Computed values

Sc7Mg2Co2 [Imm2]; DFT-r2SCAN; saturation magnetization: 0.010 T; spin polarization at the Fermi level: 25 %
SrBa₂ [I4/mmm, tetragonal]; DFT-r2SCAN; saturation magnetization: 0.008 T; spin polarization at the Fermi level: 13 %
InPd₅Sr₁₂ [Immm, orthorhombic]; DFT-r2SCAN; saturation magnetization: 0.023 T; spin polarization at the Fermi level: -20 %
Sc₂CeNa₃S₆ [C2/m, monoclinic]; DFT-r2SCAN; saturation magnetization: 0.045 T